Computed values

crystal; symmetry; system; theory; remark; result
nickel monoaluminide; Pm-3m; interstitial nitrogen (N_i), in equilibrium with NH3 and H2 at 1 bar each, compound phases excluded; r2SCAN+rVV10 on rescaled r2SCAN geometries; not checked against measurements; "base-10 logarithm of the solid solubility of nitrogen at 100 °C in atoms per matrix atom -26.5; base-10 logarithm of the solid solubility of nitrogen at 400 °C in atoms per matrix atom -14.0; base-10 logarithm of the solid solubility of nitrogen at 800 °C in atoms per matrix atom -7.9"
neutral H atom interacting with a neutral Hf atom in vacuum; -; ΔE = E_pair − ΣE_atom, lowest electronic state identified; scalar-relativistic LDA; "not checked against measurements; lacks spin-orbit coupling, which matters here"; "E_int at R = 1 Å 8.065 eV; E_int at R = 1.1 Å 3.980 eV; E_int at R = 1.2 Å 1.271 eV; E_int at R = 1.3 Å -0.525 eV; E_int at R = 1.4 Å -1.691 eV"
wurtzite-type AlN with indium substituted on 4.17% and lutetium on 4.17% of the cation sites; -; zero pressure, one Al44In2Lu2N48 SQS; r2SCAN+rVV10; -; "static dielectric constant perpendicular to c at fixed strain 8.13; ε_∥(0) for E ∥ c at fixed strain 9.67"
SiCl* dissociation to Cl* and Si* on NiSi(111) with mixed Ni/Si termination; -; -; optB88-vdW//rev-vdW-DF2; the same calculation in rev-vdW-DF2 missed its lab check; activation energy (E_a) relative to the adsorbed reactant state 0.72 eV
C-decorated Σ5 (210)[001] symmetric tilt GB in face-centred cubic Rh; -; interstitial segregant, 6.19 atoms/nm² of boundary; r2SCAN + Landauer transport; "this method missed its lab check on pure metals' clean boundaries; may not be converged"; "impurity-induced excess boundary resistance (resistance × area) 0.249 fΩ m²; RA 0.559 fΩ m²; electron reflection coefficient R (mean) 56.8 %; ballistic Landauer conductance per unit area 1.018 ×10¹⁵ S/m²"
amorphous InGaZnO4 generated with a cooling rate of 270 K/ps; -; "In atom (with a share of the trapped electrons; neighbours O at 2.09, 2.10 and 2.15 Å; nearest metal In at 2.68 Å; 1.49 Å from the defect) at an O vacancy (charge 0; the missing O was bonded to 3 In and 1 Ga; nearest metals In at 1.5 Å, In at 2.1 Å, In at 2.4 Å, Ga at 2.8 Å and In at 3.7 Å)"; LAK on r2SCAN geometries; "such values missed their lab check, which had only other elements; a learned potential made the glass"; "nuclear quadrupole interaction constant C_Q(¹¹⁵In) 250 MHz; η (EFG) 0.23"
4H-carborundum; -; arsenic–oxygen defect pair (As_Si–O_i), 4H polytype, charge -1, Cs symmetry, local vibrational mode: the only one, mostly of atoms other than the defect's O, in a phonon gap; PBEsol at r2SCAN's lattice; its lab check passed, but had no case like this; harmonic frequency 626 1/cm
m-hafnium(IV) oxide; -; boron-for-hafnium substitution (B_Hf), charge 0, spin 1/2, about C1 symmetry, nucleus: Hf with 7 O at 2.03 to 2.20 Å, 2.18 Å from the atom with the most spin; r2SCAN on HSE06 geometries; the isotropic part lacks core polarization; "¹⁷⁷Hf isotropic hyperfine parameter a_iso -21.3 MHz; axial hyperfine constant b of hafnium-177 with A∥ = a + 2b -0.70 MHz"
tetragonal P42/nmc Hf0.75Zr0.25O2 with Al substituting 12.5% of the cation sites and charge-compensating vacancies on 3.12% of the O sites; -; zero pressure, one Hf21Zr7Al4O62 SQS; HSE06 hybrid DFT; "not checked against measurements; the tetragonal cell is distorted, and is tetragonal only on average"; mean high-frequency relative permittivity 4.27
the aqueous cleavage of the Sn-N bond of Sn(OH)3-NHSn(OH)3 (a cluster model of the oxidised surface of a nitride of Sn) by F⁻; -; 3 further explicit waters, etchant at 1 mol/L, a path on which the metal first binds the new group; r2SCAN-D4/SMD//B3LYP-D4; "this method missed its lab check; the change with temperature is unreliable; the metal has fewer neighbors than in many solids, so may react far more easily than its film; the metal may hold too few waters; ωB97M-V's barriers on metals are below measured ones; forms with a further bridge, which can be much lower, were left out"; log10 of the Eyring rate constant per bond (s⁻¹) at 80 °C and 1 M etchant 1.6
aqueous-phase deprotonation step [Al(C2H5O7P2)(H2O)4] → [Al(C2H5O7P2)(OH)(H2O)3]⁻ + H⁺; -; ligand, in any protonation state: 1-hydroxyethane-1,1-diphosphonate; PBE0-D3(BJ)/SMD//B3LYP-D4 with no outer waters and a literature proton hydration energy; "the same calculation in ωB97M-V/SMD missed its lab check; the method's mean absolute error on like measurements is 4.1 log units"; pK_a at 25 °C 5.8
Ni on Rh(100) in pseudomorphic registry; -; -; DFT (PBEsol); the same calculation in r2SCAN+rVV10 missed its lab check on wetting; "incremental formation energy per atom of layer 1 vs. unstrained bulk metal (negative values indicate wetting) -0.03 eV; per-atom energy of added monolayer 2 with the unstrained bulk metal as zero 0.14 eV; per-atom energy of added monolayer 3 with the unstrained bulk metal as zero 0.08 eV; γ(1 ML/substrate) − γ(bare substrate), with μ_metal = E_bulk -0.06 J m⁻²; monolayer binding energy per adatom, relative to atoms in vacuum, for the first ML (> 0 if bound) 5.48 eV; energy per atom to bury the first monolayer beneath the top substrate layer 0.18 eV"
AlN(10-10), with one NH2 on each top Al and one H on each top N, after replacing 6.5 NH2 per nm² by F; -; A = 0.93 nm² per surface cell; rev-vdW-DF2//r2SCAN+rVV10; -; modification-induced vacuum level shift, measured against the potential deep inside the slab 2.44 eV
elemental silicon; Fd-3m; Cu interstitial at the perfect 60° dislocation, Burgers vector 1/2⟨110⟩, line along ⟨110⟩, glide plane (111), core structure: glide set, with a 5/7 ring and its core atoms paired along the line, one defect per 15.4 Å of line; r2SCAN meta-GGA; "this method missed its lab check; the clean dislocation would itself be charged"; E_b to the dislocation (q = +1, E_b > 0 attractive) 0.50 eV
chlorine adatom layer on the RuAl(110) surface exposing both aluminum and ruthenium; -; lateral cell area: 1.01 nm²; rev-vdW-DF2; not checked against measurements; "average formation energy per adsorbate with respect to Cl2 gas, 1.0 adsorbates/nm² -2.28 eV; average formation energy per adsorbate with respect to Cl2 gas, 3.0 adsorbates/nm² -2.29 eV; average formation energy per adsorbate with respect to Cl2 gas, 4.9 adsorbates/nm² -2.27 eV; average formation energy per adsorbate with respect to Cl2 gas, 5.9 adsorbates/nm² -2.27 eV; average formation energy per adsorbate with respect to Cl2 gas, 7.9 adsorbates/nm² -2.22 eV; average formation energy per adsorbate with respect to Cl2 gas, 9.9 adsorbates/nm² -1.96 eV"
Si occupying W sites at the (211) twin boundary of C11b WSi2; -; one antisite per 0.85 nm² of boundary area; DFT (PBEsol); not checked against measurements; E_seg at the most stable segregation site, relative to a substitutional site in bulk WSi2 (negative if bound) -2.27 eV